Calculated properties

Ru₂Si(010) on Gd₂Sn₂O₇(110) by r2SCAN+rVV10 (remark: this method failed a lab check: work of separation) → work of separation 1.21 J m⁻²
P63/mmc Co(10-10) on C2/m As2Te3(100) by r2SCAN+rVV10 → shortest distance across the interface 2.29 Å, interfacial dipole 0.418 eV
V(110)–TiO₂(110) (brookite structure) interface by r2SCAN+rVV10 with HSE06 band edges → E_c − E_F at the interface 0.256 eV
WO₃(001) contacted by Y₂C(101̄4) by r2SCAN+rVV10 with HSE06 band edges (remark: this method failed a lab check: a barrier's change between two metals on one substrate) → E_c − E_F at the interface -0.614 eV, E_F − E_v at the interface 2.28 eV
Cd3Mo on amorphous HfO2 by r2SCAN (remark: a learned potential made the glass; this method failed a lab check: effective work function on HfO₂) → effective work function (EWF) 3.85 eV
Mn on an a-HfSiO₄ substrate by r2SCAN (remark: a learned potential made the glass) → vacuum work function of the electrode cleaved from the insulator 4.31 eV, work of separation with slabs frozen at the interface geometry 1.63 J m⁻²
Cu(110) on LaSb₅O₁₂(101̄4) by r2SCAN+rVV10 → shortest distance across the interface 1.96 Å, interfacial dipole -0.438 eV
tetragonal GeO₂(110) contacted by NiAl(110) by r2SCAN+rVV10 with HSE06 band edges (remark: this method failed a lab check: a barrier's change between two metals on one substrate) → E_c − E_F at the interface 0.607 eV, E_F − E_v at the interface 3.14 eV